First-principles data

r2SCAN-D4//ωB97X-D3(BJ) predicts that the metathesis reaction BHCl2 + AlH3 → BH2Cl + AlH2Cl in the gas phase (remark: not checked against measurements) has a reaction enthalpy at 298 K of -72.9 kJ/mol.
PBE0-D3(BJ)//ωB97X-D3(BJ) gives gas-phase abstraction from SiH3N(CH3)2 by CF3 to form SiH2N(CH3)2 and CHF3 a reaction enthalpy at 298 K of -73.0 kJ/mol.
PW6B95-D3(BJ)//ωB97X-D3(BJ) gives the gas-phase silylation Rh(Me-amd)(CO)2 + Si2H6 → Rh(SiH3)(CO)2 + SiH3N(C(CH3)(NCH3))(CH3) (Me-amd: N,N'-dimethylacetamidinate) (remark: not checked against measurements) a reaction enthalpy at 298 K of 18.9 kJ/mol.
PW6B95-D3(BJ)//ωB97X-D3(BJ) predicts that the gas-phase protolysis Ti(N(CH3)2)3Cp + HCl → Ti(N(CH3)2)3Cl + CpH (remark: the same calculation in ωB97M-V missed its lab check on transition metals' reaction enthalpies) has a reaction enthalpy at 298 K of -45.0 kJ/mol.
PBE0-D3(BJ)//ωB97X-D3(BJ) gives the metathesis reaction TaI5 + BCl3 → TaClI4 + BCl2I in the gas phase (remark: not checked against measurements) a reaction enthalpy at 298 K of 14.1 kJ/mol.
r2SCAN-D4//ωB97X-D3(BJ) predicts that the gas-phase oxygen atom transfer (OAT) reaction of Ru(CO)3 with N2O forming RuO(CO)3 and N2 (remark: the same calculation in ωB97M-V missed its lab check on transition metals' reaction enthalpies) has a reaction enthalpy at 298 K of -254.6 kJ/mol.
ωB97M-V//ωB97X-D3(BJ) gives the gas-phase protolysis Ga(C2H5)2(CH3O) + CH3OH → Ga(C2H5)(CH3O)2 + C2H6 a reaction enthalpy at 298 K of -77.4 kJ/mol, a Gibbs energy of reaction at 100 °C and 1 bar of -72.9 kJ/mol, a Gibbs energy of reaction at 200 °C and 1 bar of -71.4 kJ/mol, a Gibbs energy of reaction at 300 °C and 1 bar of -69.7 kJ/mol and a Gibbs energy of reaction at 400 °C and 1 bar of -68.0 kJ/mol.
PW6B95-D3(BJ)//ωB97X-D3(BJ) predicts that the reaction MoOCl4 + CH3C(O)OH → MoO(CH3C(O)O)Cl3 + HCl in the gas phase (remark: the same calculation in ωB97M-V missed its lab check on transition metals' reaction enthalpies) has a reaction enthalpy at 298 K of -7.3 kJ/mol.
PBE0-D3(BJ)//ωB97X-D3(BJ) gives the gas-phase oxidative addition of SiH4 to Pt(CH2CHCH2)2 to form PtH(CH2CHCH2)2(SiH3) (remark: the same calculation in ωB97M-V missed its lab check on transition metals' reaction enthalpies) a reaction enthalpy at 298 K of -18.2 kJ/mol.
CCSD(T)//ωB97X-D3(BJ) gives the gas-phase oxidative addition of CH4 to IrCl(CO)2 to form IrH(CH3)Cl(CO)2 (remark: the same calculation in ωB97M-V missed its lab check on transition metals' reaction enthalpies) a reaction enthalpy at 298 K of -1.0 kJ/mol.
PBE0-D3(BJ)//ωB97X-D3(BJ) predicts that the gas-phase ligand exchange InH2(CH3) + SiH4 → InH3 + SiH3CH3 (remark: not checked against measurements) has a reaction enthalpy at 298 K of -21.8 kJ/mol.
PBE0-D3(BJ)//ωB97X-D3(BJ) gives the metathesis reaction WBr5 + SiH2I2 → WBr4I + SiH2BrI in the gas phase (remark: not checked against measurements; strong spin-orbit coupling is left out) a reaction enthalpy at 298 K of -8.6 kJ/mol.